DFT results

According to r²SCAN+D3(BJ)-ATM, AgCdInSe3 (Cm) has a cell volume per atom of 28.0 Å³ per atom.
According to MACE-MPA-0 (machine-learned potential), strontium scandate (Ama2) ((010)-plane biaxial strain: +1%) has a cell volume per atom of 17.9 Å³ per atom.
At the GGA-PBEsol level, Ag3SF2 (C2/m) shows an a-axis lattice constant of 5.964 Å, a lattice parameter b of 11.23 Å, a c lattice constant of 3.403 Å, a ρ of 6.984 g/cm3, an avg. NN distance r_NN of 2.348 Å and a mean nearest-neighbour (NN) distance of silver for a coordination number of 2 of 2.348 Å.
At the PET-OMat-S (machine-learned potential) level, Al4AsSb3 (Amm2) (pressurized to 2 GPa) shows an isotropic average of the lattice thermal conductivity tensor at 300 K of 28.09 W/(m K) and an average lattice thermal conductivity of the isotopically pure crystal at 300 K of 28.60 W/(m K).
According to LDA, Al3CuRh2 (Cmmm) has a density of states within about 0.2 eV of the Fermi energy of 0.417 states/eV per atom.
At the r²SCAN+rVV10 level, Br2SSr2 (C2/m) shows a cell volume per atom of 32.4 Å³ per atom.
According to vdW-DF-cx, BaPtZn (P63/mmc) (-1% [11-20] uniaxial strain) has a density of states within about 0.2 eV of the Fermi energy of 0.446 states/eV per atom.
At the PET-MAD-S 1.6 (machine-learned potential) level, As3CuGe2 (Imm2) shows a modulus of rigidity (Hill average) of 31.71 GPa, a modulus of elasticity (Hill average) of 81.95 GPa, a Poisson's ratio ν_H in the Hill approximation of 0.292, a v_L (polycrystal) of 4.461 km/s, a transverse acoustic velocity v_T in polycrystalline form of 2.418 km/s and a Θ_D (elastic) of 286.1 K.